Calculated properties

Zr substituting for one Pt atom at a depth of 1.0 Å in Si-terminated PtSi(011), c > a > b cell setting | BEEF-vdW on rescaled rev-vdW-DF2 geometries (remark: the same calculation in rev-vdW-DF2 missed its lab check on pure metals) | substitution energy (Zr taken from solid Zr, Pt returned to solid Pt) 0.47 eV | segregation energy (from the like site 4.0 Å deep, negative if this site is favored) -0.08 eV